Calculated properties

Q: What does r2SCAN+rVV10 give for a Ti atom (bonded to 4 O, and to O of the surface) of intact adsorbed Ti(OMe)4 on hydroxyl-covered (0001) face of alpha-Al₂O₃ bearing 15.3 bridged OH groups per square nanometre (coverage 0.73 per nm²)?
A: The d_min(Ti–O) is 1.83 Å, the longest Ti–O bond is 1.87 Å, the length of the Ti-O bond to the substrate is 2.24 Å and the vertical offset Δz from the highest non-H atom of the pre-adsorption surface is 2.4 Å.

Q: What does transition-state theory with Eckart tunneling on ωB97M-V//ωB97X-D3(BJ) (ωB97X-V for some structures) give for the gas-phase abstraction W(CH3)6 + O → W(CH2)(CH3)5 + OH (remark: not checked against measurements)?
A: The log₁₀ of the rate coefficient in cm³ molecule⁻¹ s⁻¹ at 100 °C in the high-pressure limit is -12.1, the log₁₀ of the rate coefficient in cm³ molecule⁻¹ s⁻¹ at 200 °C in the high-pressure limit is -12.0, the log₁₀ of the rate coefficient in cm³ molecule⁻¹ s⁻¹ at 300 °C in the high-pressure limit is -11.9 and the log₁₀ of the rate coefficient in cm³ molecule⁻¹ s⁻¹ at 400 °C in the high-pressure limit is -11.8.

Task: estimate the r2SCAN on r2SCAN+rVV10 geometries result for an O atom (in ClOS; bonded to S, and to Hf of the surface) of reacted SOCl2 (split into ClOS (on Hf and O) and Cl (on Hf)) on bare m-HfO₂(-111) surface (coverage 0.76 per nm²) (remark: other products may be lower).
Answer: ground-state q_Bader(O) -1.25 e, Q_Bader of O (final state, incl. core-hole charge) -0.76 e and extra electrons in the adsorbate's Bader volumes with the core hole relative to the ground state (overestimate of charge transfer) 0.32

Q: What does HSE06 ΔSCF give for a Ga atom (bonded to 1 H at 1.81 Å and 4 N at 1.97 to 2.02 Å; bonded to the added H; 4.0 Å into the GaN from the interface at the N face (000-1) of GaN) at interstitial H (charge -1; 4.7 Å into the GaN from the interface at the N face (000-1) of GaN) in a stack of polar-oriented GaN with Si₃N₄ overlayers (remark: atoms' shifts narrowly missed their lab check; one small model of the interface)?
A: The Ga 2p core-level shift relative to the mean binding energy inside defect-free GaN is -0.65 eV.

Task: estimate the rev-vdW-DF2 result for Pd 2-mer on clean Si(100) reconstructed p(2×2) with buckled dimers (unreacted with the surface) (remark: the same calculation in r2SCAN+rVV10 missed its lab check; an atom lies within the surface).
Answer: relative energy of the upright or heaped isomer with respect to the flat-lying isomer 0.70 eV

Task: estimate the r2SCAN+rVV10 result for the reaction O-H* + InCl3 → O-InCl2* + HCl (first ligand exchange) on hydroxylated wurtzite ZnO (0001) bearing 5.6 bridging OH/nm² (1.08 nm² cell) (remark: not checked against measurements; includes a rearrangement of the surface; the polar slab has an unscreened field).
Answer: initial-state adsorption energy ΔE_ads (negative if energetically favourable) -2.97 eV

Task: estimate the r2SCAN ΔSCF result for a Zn atom (neighbours O at 1.92, 1.96 and 1.99 Å; H at 1.65 Å; nearest metal Zn at 2.59 Å; 1.65 Å from the defect) at interstitial H (charge -1; as H on metal; nearest metals Zn at 1.6 Å, Zn at 1.7 Å, Ga at 2.5 Å, Zn at 2.5 Å and Ga at 3.0 Å) in amorphous 2:1:3 indium-gallium-zinc oxide (remark: not checked against measurements; a learned potential made the glass; usually not the lowest form at this charge; without the cell's charged background, about 0.2 eV higher per unit of positive charge).
Answer: Zn 2p binding energy relative to the average for zinc in the defect-free film 0.26 eV

Q: What does r2SCAN with HSE06 band edges give for C on Al's site in luzonite Ga3AlAs4 [P-43m] (an ordered alloy) (remark: a charge may not be stable; this method missed its lab check)?
A: The (0/+) CTL above the VBM is 1.16 eV, the (0/+) CTL below the CBM is 0.52 eV, the (−/0) CTL above the VBM is 1.33 eV and the (−/0) CTL below the CBM is 0.34 eV.

Q: What does PBE0-D3(BJ)//ωB97X-D3(BJ) give for the gas-phase dissociative ionization e⁻ + Hf(NMe2)3(NSi2H6) → Hf(NMe2)2(NSi2H6) + NMe2⁺ (rearranged) + 2 e⁻ (remark: not checked against measurements)?
A: The 0 K thermochemical limit for the reaction is 9.88 eV.

Task: estimate the HSE06 result for Re on the Ti site (ReTi) in rutile (titanium dioxide) (charge 0, spin 3/2, about D2h symmetry, nucleus: Ti with 6 O at 1.93 to 1.99 Å, 3.58 Å from the atom with the most spin, mean of 4 alike).
Answer: ∫(ρ↑ − ρ↓) dV over the atom's Voronoi cell 0.025 electrons, s contribution to the site's PAW-sphere spin magnetisation 0.001 electrons, N_p↑ − N_p↓ in the atom's PAW sphere 0.001 electrons and atomic d spin population ρ_d (PAW sphere) 0.025 electrons

Q: What does HSE06 give for a defect pair of Mg on the Si site and S on the O site (MgSi–SO) in quartz (silica) [P3₂21] (charge -1, spin 1/2, about C1 symmetry, nucleus: Si with 3 O at 1.61 Å and 1 S at 2.08 Å, 2.08 Å from the atom with the most spin) (remark: the isotropic part lacks core polarization)?
A: The ²⁹Si Fermi contact term is 25.9 MHz and the axial spin-dipolar term b of the ²⁹Si A-tensor (A∥ = a_iso + 2b) is -1.37 MHz.

Q: What does TASK give for an O vacancy with added Cl near the interface of monoclinic HfO2(001) on amorphous SiO2 (0.2 Å into the monoclinic HfO2 from interface 1) (remark: one site in one model; the defect moves or rebonds away from this site; includes a wider rearrangement of the stack; its depth differs with its charge; the same calculation in HSE06 missed its lab check)?
A: The (+1/-1) charge transition level above the VBM of monoclinic HfO₂ is 4.03 eV.

Q: What does DD-PBE0 on HSE06 geometries give for Ga on the Ge site (GaGe) in tetragonal germanium dioxide (charge 0, spin 1/2, about Cs symmetry, nucleus: Ge with 6 O at 1.83 to 1.97 Å, 1.97 Å from the atom with the most spin)?
A: The ⁷³Ge NQCC (eQV_zz/h) is 23.1 MHz and the ∫(ρ↑ − ρ↓) dV over the atom's Voronoi cell is -0.008 electrons.

Task: estimate the PBEsol + Landauer transport result for Zn at the (11-21)[1-100] symmetric tilt boundary in hexagonal close-packed Ru (substituting for Ru, 1.19 solute atoms per nm²) (remark: the same calculation in r2SCAN missed its lab check on pure metals' clean boundaries; may not be converged).
Answer: impurity-induced excess boundary resistance (resistance × area) 0.088 fΩ m², specific resistance 0.486 fΩ m², electron reflection coefficient R (mean) 43.1 % and specific Landauer conductance (per unit area) 0.8876 ×10¹⁵ S/m²

Task: estimate the r2SCAN on HSE06 geometries result for a defect pair of Si on the Y site and Zr on the Y site (SiY–ZrY) in cubic yttrium oxide (charge +1, spin 1/2, on the Y site with 6 O at a mean 2.28 Å and the Y site with 6 O at a mean 2.28 Å, about C1 symmetry, nucleus: O with 1 Zr at 2.14 Å and 3 Y at 2.29 to 2.36 Å, 2.14 Å from the atom with the most spin) (remark: this charge is never the stable one).
Answer: C_Q(¹⁷O) -1.20 MHz and ∫(ρ↑ − ρ↓) dV over the atom's Voronoi cell 0.023 electrons

Task: estimate the LDA on r2SCAN+rVV10 geometries result for a free-standing (010) slab of polar orthorhombic (Pca21) HfO₂ with 6 cation layers (polar axis c, 2×1 cell, bare, doped with 1 Ti for Hf per 53 Å² cell, dopants in the second cation layer at the face with the higher vacuum level before doping) (remark: not checked against measurements).
Answer: dopant solution energy (rutile TiO₂ consumed, monoclinic HfO₂ formed) -0.277 eV per Ti and doping-induced change in the vacuum-level step (face with the higher undoped vacuum level minus face with the lower) -0.13 eV

Q: What does RPBE give for 4-atom Mg nucleus on an Al(111) substrate (lowest form found, unreacted with the surface) (remark: the same calculation in r2SCAN+rVV10 missed its lab check; the program warned about an electronic state)?
A: The energy required to detach a single atom from the cluster onto the bare surface as an isolated adatom is 0.43 eV.

Task: estimate the HSE06 result for a substitutional W impurity (WC) in cubic carbon (C) [Fd-3m] (charge 0, spin 1, about Td symmetry, nucleus: C with 4 C at 1.52 to 1.54 Å, 5.07 Å from the atom with the most spin, mean of 12 alike).
Answer: ¹³C isotropic hyperfine parameter a_iso 1.03 MHz, dipolar ¹³C hyperfine coupling constant T (A∥ = a_iso + 2T) 0.13 MHz and ∫(ρ↑ − ρ↓) dV over the atom's Voronoi cell 0.001 electrons

Q: What does r2SCAN molecular dynamics give for the recoil ejection of F from the surface of initially bare cubic TaN(100), then modified (N replaced by 3 F: 1.3 per nm²) (kick along the outward normal to the F atom, which has 1 F-Ta bond to the surface and is outermost, 0.77 nm² cell at 0 K, one trajectory after a recoil of 6.3 eV) (remark: the fragment may still share charge with the slab where its flight was stopped)?
A: The F kinetic energy perpendicular to the surface at 7.01 fs is 4.93 eV, the F kinetic energy perpendicular to the surface at 15.27 fs is 3.38 eV, the F kinetic energy perpendicular to the surface at 23.46 fs is 2.47 eV, the F kinetic energy perpendicular to the surface at 34.96 fs is 1.87 eV and the F kinetic energy perpendicular to the surface at 47.8 fs is 1.60 eV.

Q: What does HISS + one-dimensional multiphonon theory with HSE06 coupling give for an O self-interstitial (Oᵢ) in HZO (HfZrO₄) [Pc] (net spin 0 μB at charge +2 and 1 μB at charge +1, in a metastable form at charge +1) (remark: a lower electronic state was found; one charge is never the lowest (negative U); the carrier changes its orbital on the way; the host also self-traps holes; such values missed their lab check badly, and real capture can be far faster)?
A: The direct nonradiative multiphonon hole capture cross section at T = 300 K, initial charge state +1 is 1e-18 cm².

Q: What does HSE06 give for interstitial H near the interface of Hf₀.₅Zr₀.₅O₂/SiO₂ on Si(001) (1.7 Å into the amorphous SiO2 from interface 2, the first interface of SiO2 with Hf0.5Zr0.5O2, bonded to 1 O at charge +1, bonded to 2 Hf at charge -1) (remark: one site in one model; shallow levels aren't counted; its depth differs with its charge)?
A: The q(E_F = E_VBM), Si is 1 e and the q at E_F = E_CBM of Si is -1 e.

Task: estimate the binary-encounter-Bethe (BEB) theory on G0W0 levels//ωB97X-D3(BJ) result for gaseous VO(NH2)3 (name: triamidooxovanadium) (remark: not checked against measurements).
Answer: Maxwellian EII rate coefficient at kT_e = 2 eV 4.1e-16 m³/s, Maxwellian EII rate coefficient at kT_e = 3 eV 3.1e-15 m³/s, Maxwellian EII rate coefficient at kT_e = 5 eV 1.9e-14 m³/s and Maxwellian EII rate coefficient at kT_e = 10 eV 9.7e-14 m³/s

Q: What does PBE0-D3(BJ)//ωB97X-D3(BJ) give for the gas-phase reaction Si(OCH₃)₄ + CH₃SH → Si(OCH₃)₃(SCH₃) + CH₃OH (remark: the same calculation in ωB97M-V missed its lab check on activation energies)?
A: The ΔH‡ (298 K, singlet path, vs. separated reactants) is 114.1 kJ mol⁻¹.

Task: estimate the harmonic transition-state theory on RPBE//rev-vdW-DF2 result for the reaction CH3C(CH2)CH2* → tmm* + H* on Hf/N-terminated HfN(100) (tmm: trimethylenemethane).
Answer: base-10 logarithm of the forward reaction rate constant in s⁻¹ at 200 °C 0.9, base-10 logarithm of the forward reaction rate constant in s⁻¹ at 300 °C 3.0, base-10 logarithm of the forward reaction rate constant in s⁻¹ at 400 °C 4.5 and log10 of the reverse rate constant in s⁻¹ at 300 °C, per site at unit coverages 0.8

Q: What does r2SCAN+rVV10 give for a shorted capacitor of polar (Pca21) Hf0.5Zr0.5O2 (001) between W(110) electrodes (8 cation planes thick, ordered alloy, bcc W strained to fit the film, abrupt single-domain model, polarization counted from cubic fluorite, with Sr in place of all the outermost cations and 1 O removed for each outermost cation at its top interface, polarized away from the top interface) (remark: not checked against measurements)?
A: The mid-film out-of-plane polarization as a fraction of the bulk value is 115 %.

Q: What does rev-vdW-DF2 give for the dissociation of Al(CH₃CH(CH₂)CH₃)F₂* into Al(CH₃CH(CH₂)CH₃)F* and F* on Al-terminated Ni₂Al₃(10-11)?
A: The r(Al···F) of the scissile bond in the transition structure is 3.02 Å, the imaginary frequency of the transition state (magnitude, rigid slab) is 48 cm⁻¹, the net QTAIM charge on the adsorbate in the transition state is -1.58 e and the ZPE difference between transition state and initial state is -0.03 eV.

Q: What does PBE0-D3(BJ)/SMD//B3LYP-D4 give for Si-O bond breaking by HF₂⁻(aq) in SiGe modeled as a SiH₂(GeH₃)-OH cluster (3 further explicit waters, etchant at 1 mol/L, associative path) (remark: this method missed its lab check; no saddle was found, so a constrained structure stands in for it)?
A: The Gibbs free energy of the first transition state (Si-F bond formation) relative to the separated reactants at 25 °C is 51.1 kJ mol⁻¹ and the G(TS3, Si-O breaking) − ΣG(isolated reactants) at 25 °C is 35.9 kJ mol⁻¹.

Task: estimate the r2SCAN with half a core hole result for an O atom (neighbours Ga at 1.90 Å (which has 4 O), Zn at 2.03 Å (4 O), Zn at 2.14 Å (4 O), In at 2.17 Å (4 O)) in amorphous 1:1:4 indium-gallium-zinc oxide (defect-free, quenched sample 6, 1 eV broadening, energy scale calibrated to ZnO's measured peak) (remark: such values missed their lab check; a learned potential made the glass).
Answer: onset energy of the oxygen K-edge NEXAFS spectrum at the 0.25 Mb level 531.76 eV, center of mass of the O K-edge XAS spectrum between 528 and 548 eV 538.69 eV, energy position of peak 1 of 4 in the O K-edge X-ray absorption near-edge structure 535.2 eV, energy of the 2nd of 4 peaks in the O K-edge XANES 537.5 eV, energy of the 3rd of 4 peaks in the O K-edge XAS spectrum 541.9 eV and O K-edge XAS peak position (4th of 4 peaks) 544.0 eV

Task: estimate the r2SCAN-D4/SMD//B3LYP-D4 result for In-O bond breaking by HF₂⁻(aq) in In₂O₃ modeled as an InF₂(H₂O)-OIn(OH)₂(H₂O) cluster (3 further explicit waters, etchant at 1 mol/L, a path on which the metal first binds the new group) (remark: this method missed its lab check; includes the metal's uptake of water; the metal may hold too few waters; forms with a further bridge, which can be much lower, were left out).
Answer: Gibbs free energy of the fourth transition state (In-O bond cleavage) relative to the separated reactants at 25 °C -69.0 kJ mol⁻¹ and ΔG_PC relative to isolated reactants (T = 25 °C) -89.2 kJ mol⁻¹

Q: What does r2SCAN ΔSCF give for an O atom (neighbours In at 2.16 Å (which has 6 O), In at 2.16 Å (6 O), In at 2.18 Å (6 O), In at 2.19 Å (5 O); 3.65 Å from the defect) at an O vacancy (charge +2; the missing O was bonded to 2 In and 1 Ga; nearest metals Ga at 2.1 Å, In at 2.4 Å, In at 2.4 Å, Zn at 2.9 Å and In at 3.5 Å) in amorphous In-Ga-Zn oxide (In:Ga:Zn = 10:1:1) (remark: not checked against measurements; a learned potential made the glass; without the cell's charged background, about 0.2 eV higher per unit of positive charge)?
A: The O 1s binding energy relative to the average for oxygen in the defect-free film is -0.21 eV.

Task: estimate the ωB97M-V/SMD//B3LYP-D4 result for the second saddle point along the reaction path for Al–Sb bond rupture by HBr in water-solvated Al(OH)₂(H₂O)-SbH₂ (cluster model for AlSb) (3 further explicit waters, etchant at 1 mol/L, its parts already together, a path on which the metal first binds the new group; at this point: Al-Sb breaks).
Answer: Wiberg bond order between the central Al and the leaving Sb 0.28

Q: What does ωB97X-D3(BJ) give for gaseous MoO2(NH2)(iPr-amd) (name: amido(N,N'-diisopropylacetamidinato)dioxomolybdenum)?
A: The Hirshfeld atomic charge of Mo is 0.90 e, the Hirshfeld charge on each O atom is -0.37 e, the amido ligand charge (Hirshfeld) is -0.12 e and the stockholder (Hirshfeld) charge of the N,N'-diisopropylacetamidinato ligand is -0.03 e.